Simulation summary

* product-complex minimum on the gas-phase potential energy surface for the protolysis RhF5I + HI → RhF4I2 + HF, in the doublet electronic state: ωB97X-D3(BJ) (remark: spin-contaminated) Rh-F distance (bond that the reaction breaks) 3.40 Å, Rh-F Mayer bond order (bond that the reaction breaks) 0.00, H-I distance (bond that the reaction breaks) 4.61 Å, H-I Mayer bond order (bond that the reaction breaks) 0.00, Rh-I distance (bond that the reaction forms) 2.61 Å, Rh-I Mayer bond order (bond that the reaction forms) 0.65